According to LDA, Ca1 Mg1 S3 Sr1 in C2/c, No. 15 (fixed SrCaMgSe3 cell) has a calculated smallest direct gap of 2.521 eV.